Simulation summary

We ran RPBE + defect scattering theory on Mg_Si in nickel monosilicide in Pnma (remark: not checked against measurements) and found that its Δρ0,avg/c in the dilute limit is 6.20 μΩ cm per at.%.